Simulation summary

Compound & Symmetry & Case & Functional & Remark & Result \\
\hline
orthorhombic FeB$_4$ & Pnnm & -1.6% biaxial strain in the (100) plane & GGA-PBEsol & - & longest distance from Fe to its first shell of neighbours 2.244 Å; strain normal to the (100) plane 1.432 % \\
ferroselite (FeSe$_2$) & - & - & GGA-PBE & doubtful & longest distance from Fe to its first shell of neighbours 2.383 Å \\
orthorhombic Mo$_2$Fe & Fmmm & - & GGA-PBE & - & longest distance from Fe to its first shell of neighbours 3.147 Å \\
orthorhombic Fe$_3$Ni$_2$ & Fmmm & +0.5% biaxial strain in the (001) plane & GGA-PBEsol & - & longest distance from Fe to its first shell of neighbours 3.059 Å; strain normal to the (001) plane -0.448 % \\
orthorhombic Mn$_2$FeNi$_3$ & Pmmm & -1% uniaxial strain along [100] & GGA-PBEsol & - & longest distance from Fe to its first shell of neighbours 2.482 Å \\
Fe2PtPd & Cmmm & at 6 GPa & GGA-PBEsol & - & longest distance from Fe to its first shell of neighbours 2.657 Å; change in volume -2.626 % \\
orthorhombic Fe$_3$Co & Cmmm & +0.8% uniaxial strain along [100] & GGA-PBEsol & - & longest distance from Fe to its first shell of neighbours 2.435 Å; mean transverse strain -0.274 % \\
orthorhombic BaFe$_2$S$_3$ & Cmcm & - & GGA-PBE & doubtful & longest distance from Fe to its first shell of neighbours 2.175 Å \\
MnFe2Pt3Ni6 & Pmm2 & - & GGA-PBEsol & - & longest distance from Fe to its first shell of neighbours 2.578 Å \\
MnFeNi2 & Pmmm & +2.4% biaxial strain in the (001) plane & GGA-PBEsol & not the ground state & longest distance from Fe to its first shell of neighbours 2.517 Å; strain normal to the (001) plane -0.886 % \\
monoclinic MnFe$_2$Ni$_3$ & C2/m & -1.5% biaxial strain in the (100) plane & GGA-PBEsol & - & longest distance from Fe to its first shell of neighbours 2.540 Å; strain normal to the (100) plane 1.443 % \\
monoclinic MnFe$_2$ & C2/m & +0.75% biaxial strain in the (001) plane & GGA-PBEsol & - & longest distance from Fe to its first shell of neighbours 2.502 Å; strain normal to the (001) plane -0.440 % \\